Simulation summary

We ran WC on TaMnIrRh (space group Pmmm) (remark: doubtful: it includes the strain energy of another functional's geometry) and found that its enthalpy of mixing ΔH_mix from the P4/mmm end members TaMnIr2 and TaMnRh2 is -3.232 meV atom⁻¹.